First-principles data

Q: What does DFT-r2SCAN give for K₂TaSbO₆ [#146]?
A: The volumetric mass density is 5.14 g cm⁻³, the decomposition energy (negative if stable) is 58 meV per atom and the E_coh per atom is 5.22 eV atom⁻¹.

Q: What does rev-vdW-DF2 give for potassium strontium lanthanum telluride (KSrLa₃Te₁₀) [#107]?
A: The volumetric mass density is 6.08 g cm⁻³, the decomposition energy (negative if stable) is 22 meV per atom and the DOS(EF) is 0.29 per eV per atom.

Q: What does DFT-r2SCAN give for Sr2CaLa2Ce3O12 [Amm2]?
A: The volumetric mass density is 5.88 g cm⁻³ and the E_coh per atom is 6.47 eV atom⁻¹.

Task: estimate the DFT-r2SCAN result for intermetallic CuAl₄ [#129].
Answer: volumetric mass density 3.59 g cm⁻³, decomposition energy (negative if stable) 17 meV per atom, E_coh per atom 3.76 eV atom⁻¹ and DOS(EF) 0.29 per eV per atom

Task: estimate the DFT-r2SCAN result for intermetallic Ti₃V₅Al [#44].
Answer: volumetric mass density 5.12 g cm⁻³, E_coh per atom 4.63 eV atom⁻¹ and DOS(EF) 0.858 per eV per atom

Task: estimate the r2SCAN+rVV10 result for BeAl₂SiN₄ [#82].
Answer: volumetric mass density 3.27 g cm⁻³, decomposition energy (negative if stable) 39 meV per atom and E_coh per atom 5.95 eV atom⁻¹

Q: What does DFT-PBEsol give for NaCa3Zr4N8 [R-3m]?
A: The volumetric mass density is 4.96 g cm⁻³, the decomposition energy (negative if stable) is 73 meV per atom and the DOS(EF) is 0.43 per eV per atom.

Task: estimate the r2SCAN+rVV10 result for magnesium mercury telluride (Mg₃HgTe₄) [#121].
Answer: volumetric mass density 4.81 g cm⁻³, decomposition energy (negative if stable) 10 meV per atom and E_coh per atom 2.81 eV atom⁻¹

Q: What does DFT-r2SCAN give for ZnHf2Zr3Ta2O16 [P21]?
A: The volumetric mass density is 8.39 g cm⁻³, the decomposition energy (negative if stable) is 50 meV per atom and the E_coh per atom is 7.21 eV atom⁻¹.

Q: What does r2SCAN+rVV10 give for cesium sodium tin antimonide (Cs₂NaSn₃Sb₃) [#156]?
A: The volumetric mass density is 4.96 g cm⁻³, the decomposition energy (negative if stable) is 9 meV per atom and the E_coh per atom is 2.79 eV atom⁻¹.

Q: What does vdW-DF-cx give for TiTe5 [Cmcm]?
A: The volumetric mass density is 6.19 g cm⁻³ and the DOS(EF) is 0.232 per eV per atom.

Q: What does r2SCAN+rVV10 give for Nb₄SiBi₂ [#140]?
A: The volumetric mass density is 9.80 g cm⁻³, the decomposition energy (negative if stable) is -14 meV per atom, the E_coh per atom is 5.59 eV atom⁻¹ and the DOS(EF) is 0.59 per eV per atom.

Q: What does DFT-r2SCAN give for B₄As₃P [#121]?
A: The volumetric mass density is 4.72 g cm⁻³, the decomposition energy (negative if stable) is 28 meV per atom and the E_coh per atom is 4.79 eV atom⁻¹.

In experiments on LaTe3 (Cmcm), the density is 6.88 g/cm³ (orthorhombic (pseudotetragonal)).
Q: What does vdW-DF3-opt2 give for lanthanum tritelluride [#63]?
A: The volumetric mass density is 6.79 g cm⁻³, the decomposition energy (negative if stable) is -11 meV per atom and the DOS(EF) is 0.25 per eV per atom.

Q: What does r2SCAN+rVV10 give for sodium vanadium tungsten sulfide (NaVW₂S₆) [#193]?
A: The volumetric mass density is 5.43 g cm⁻³, the decomposition energy (negative if stable) is 12 meV per atom and the E_coh per atom is 5.20 eV atom⁻¹.

Experimentally, Al2TiO5 (Cmcm) has a density of 3.7 g/cm³.
Q: What does DFT-r2SCAN give for dialuminium titanium pentaoxide [#15]?
A: The volumetric mass density is 4.03 g cm⁻³, the decomposition energy (negative if stable) is 56 meV per atom and the E_coh per atom is 6.51 eV atom⁻¹.

Q: What does DFT-r2SCAN give for MnSi₃P₅ [#1]?
A: The volumetric mass density is 3.43 g cm⁻³ and the decomposition energy (negative if stable) is 61 meV per atom.

Measurements on WC (P-6m2) find a density of 15630 kg/m³ (298 K) and a cohesive energy of 376 kcal/mol.
Q: What does DFT-r2SCAN give for rock-salt tungsten monocarbide?
A: The volumetric mass density is 15.64 g cm⁻³, the E_coh per atom is 7.48 eV atom⁻¹ and the DOS(EF) is 0.498 per eV per atom.

Task: estimate the r2SCAN+rVV10 result for lithium copper zinc germanide (Li₈Cu₃ZnGe₄) [#215].
Answer: volumetric mass density 4.79 g cm⁻³, decomposition energy (negative if stable) 0 meV per atom, E_coh per atom 3.04 eV atom⁻¹ and DOS(EF) 0.24 per eV per atom

Q: What does DFT-r2SCAN give for Cs₂KGaOS₂ [#14]?
A: The volumetric mass density is 3.73 g cm⁻³, the decomposition energy (negative if stable) is 11 meV per atom and the E_coh per atom is 3.48 eV atom⁻¹.

Task: estimate the DFT-r2SCAN result for copper cobalt gallium sulfide (Cu₅CoGa₂S₈) [#119].
Answer: volumetric mass density 4.45 g cm⁻³, decomposition energy (negative if stable) 13 meV per atom, E_coh per atom 3.88 eV atom⁻¹ and DOS(EF) 0.56 per eV per atom

Task: estimate the DFT-r2SCAN result for iridium gallium germanide (Ir₃Ga₃Ge₄) [#229].
Answer: volumetric mass density 10.79 g cm⁻³, decomposition energy (negative if stable) -15 meV per atom, E_coh per atom 4.93 eV atom⁻¹ and DOS(EF) 0.28 per eV per atom

Task: estimate the DFT-r2SCAN result for rubidium gold aluminum telluride (RbAuAl₂Te₄) [#1].
Answer: volumetric mass density 4.64 g cm⁻³, decomposition energy (negative if stable) 49 meV per atom and E_coh per atom 3.19 eV atom⁻¹

Task: estimate the DFT-r2SCAN result for magnesium potassium phosphate [#4] (no spin).
Answer: volumetric mass density 2.59 g cm⁻³ and E_coh per atom 5.19 eV atom⁻¹

Experimentally, BiVO4 (pucherite, Pbcn) has a density of 6.63 g/cm³ (calculated from unit cell, X-ray).
Task: estimate the DFT-r2SCAN result for bismuth vanadium tetraoxide [#5].
Answer: volumetric mass density 5.80 g cm⁻³, decomposition energy (negative if stable) 51 meV per atom and E_coh per atom 5.12 eV atom⁻¹

Q: What does r2SCAN+rVV10 give for platinum telluride (Pt₃Te₄) [#164]?
A: The volumetric mass density is 10.52 g cm⁻³, the decomposition energy (negative if stable) is 24 meV per atom, the E_coh per atom is 4.44 eV atom⁻¹ and the DOS(EF) is 0.30 per eV per atom.

Q: What does r2SCAN+U give for NiPtO3 [R-3]?
A: The volumetric mass density is 9.47 g cm⁻³ and the decomposition energy (negative if stable) is 10 meV per atom.

Q: What does r2SCAN+rVV10 give for hafnium oxysulfide [#62]?
A: The volumetric mass density is 8.76 g cm⁻³, the decomposition energy (negative if stable) is 140 meV per atom and the E_coh per atom is 6.92 eV atom⁻¹.

Q: What does DFT-r2SCAN give for intermetallic Pd₅CuZn₃ [#107]?
A: The volumetric mass density is 10.54 g cm⁻³, the decomposition energy (negative if stable) is 9 meV per atom, the E_coh per atom is 3.67 eV atom⁻¹ and the DOS(EF) is 0.23 per eV per atom.

Q: What does DFT-r2SCAN give for YAlSe2Cl2 [P2/c]?
A: The volumetric mass density is 3.19 g cm⁻³, the decomposition energy (negative if stable) is 21 meV per atom and the E_coh per atom is 4.43 eV atom⁻¹.

Q: What does DFT-r2SCAN give for AcTiO3 [Pnma]?
A: The volumetric mass density is 8.31 g cm⁻³, the decomposition energy (negative if stable) is -28 meV per atom, the E_coh per atom is 6.86 eV atom⁻¹ and the DOS(EF) is 0.24 per eV per atom.

Task: estimate the r2SCAN+rVV10 result for ZnInNS [R3m].
Answer: volumetric mass density 5.45 g cm⁻³, decomposition energy (negative if stable) 50 meV per atom and E_coh per atom 3.56 eV atom⁻¹